{"formula": "Sn₂CuIn", "sg": "P4/mmm", "xc": "r²SCAN+rVV10", "volume [Å3/atom]": 22.3}